Simulation summary

AuIr3La2As4 [No. 115] / r2SCAN / Js: 0.011 T / spin polarization at the Fermi level: -14 %
tetragonal spinel Cr2FeO4 / r2SCAN+U / Js: 0.31 T [experiment: Cr2FeO4 (phase not stated): saturation moment per atom = 0.12 μB (4.2 K, measured at 10 kOe)]
V4CuS8 [No. 216] / r2SCAN / Js: 0.27 T / spin polarization at the Fermi level: 81 %
Y3CeTl4S8 [No. 166] / r2SCAN+rVV10 / Js: 0.028 T